DFT results

FeCo2AlC (No. 123)
functional: DFT-r2SCAN
net spin moment: 0.79 Bohr magnetons per atom

AlGa2P2Sb (No. 8), +2% (100) biaxial strain
functional: DFT-HSE06
calculated bandgap energy: 1.44 eV